DFT results

compound; symmetry; functional; volume [Å3/atom]
Pb2Cd2SnTe5; #160; PET-OMAD-S (machine-learned potential); 30